First-principles data

r2SCAN+U+rVV10 run on FeCr₂O₈(NO₂) (C2/m) (remark: elastically unstable) finished: second-order elastic constant C11 = 60.7 GPa, second-order elastic constant C12 = 26.2 GPa, second-order elastic constant C13 = 9.0 GPa, second-order elastic constant C22 = 157 GPa, second-order elastic constant C23 = 28.4 GPa, second-order elastic constant C33 = 41.6 GPa